Calculated properties

Q: What does RPBE-D3//r2SCAN+rVV10 give for CF₃COOH-adsorbed α-quartz SiO₂ (0001) surface, 9.7 geminal silanol groups/nm² (coverage 0.70 per nm², intact) (remark: the same calculation in r2SCAN+rVV10 missed its lab check)?
A: The adsorption energy, defined as E(adsorbate/surface) − E(surface) − E(free adsorbate) is -0.41 eV.

Q: What does RPBE-D3//r2SCAN+rVV10 give for SF4 adsorbed on Si(100)-(2×1), with one Cl on each dimer atom (coverage 0.85 per nm², intact) (remark: not checked against measurements; at best metastable, as a reacted form is lower in r2SCAN+rVV10)?
A: The adsorption energy, defined as E(adsorbate/surface) − E(surface) − E(free adsorbate) is -0.17 eV.